clean Mo(110) surface, surface Mo atom (bonded to 10 Mo, and to F of the adsorbate; 0.2 Å above the adsorbate-free surface's top heavy atom; one of 3 alike) beside intact adsorbed TiF4, surface coverage 0.89 nm⁻² | PBEsol ΔSCF on r²SCAN+rVV10 geometries (remark: its lab check passed, but had no case like this) | core-level Mo 3d5/2 binding energy (from the Fermi level, calibrated to one measured line): 228.00 eV | core-level Mo 3d5/2 binding-energy shift (relative to the substrate's own line): 0.11 eV